DFT results

In3La3Rh2 (#12), (010) face, t_film = 11.9 Å by DFT-HSE06 -> work function 3.39 eV
MoSiTi (#62), (001) face, t_film = 4.0 Å by DFT-r2SCAN -> work function 4.56 eV
ordered InP0.2As0.8 (#139), (110) face, t_film = 11.2 Å by DFT-HSE06 -> work function 4.77 eV
MgLaAgSi2 (I-4m2), (100) surface, 6.4 Å film by DFT-r2SCAN -> work function 3.89 eV
AlNi5Se2 (#139), ultrathin sheet, 3-layer by rVV10 -> work function 4.90 eV
FeGeOS (#19), (010) face, t_film = 7.2 Å by DFT-PBEsol -> work function 4.81 eV
HfAgZn, (11-20) film, about 9 Å thick, with Mg for the outermost Ag by DFT-HSE06 -> work function 4.40 eV
Sr2Pt2InSn3 (Cm), (010) surface, 11.1 Å film by MGGAC -> work function 3.90 eV
In2Rh (#140), (101) face, t_film = 10.7 Å by DFT-HSE06 -> work function 4.36 eV
CaIrRuSi2 (#119), (100) face, t_film = 4.1 Å by DFT-PBEsol -> work function 4.29 eV
Ge2Ni3SiTi3 (#189), (10-10) face, t_film = 21.3 Å by DFT-PBEsol -> work function 3.81 eV
Ga3RhSc3Si2 (#189), (10-10) face, t_film = 11.3 Å by HSE12 -> work function 3.53 eV